Simulation summary

Compound & Space group & Case & Theory & Result \\
\hline
AlYPAs & Cm & cell parameters taken from SbAlPAs & DFT-PBEsol & onset of strong absorption (10 per μm) 1.305 eV; reflectance at 589 nm 43.65 %; refractive index at 589 nm 4.274; extinction coefficient at 589 nm 1.588; refractive index at 193 nm 1.256; extinction coefficient at 193 nm 2.298 \\
HfZrMoTiO8 & P222 & +0.8% uniaxial strain along [010] & vdW-DF-cx & largest spin moment on one atom 1.475 μB \\
Mo2HfSe2Te4 & P3m1 & - & r2SCAN+rVV10 & density 7.318 g/cm³; mean distance to the nearest neighbour 2.707 Å; lattice constant a 3.584 Å; lattice constant c 21.19 Å; mean distance from the Hf site to its 6 nearest neighbours 2.667 Å \\
GaIn6As7 & R3 & - & MACE-MPA-0 (machine-learned potential) & formation energy -0.26 eV per atom \\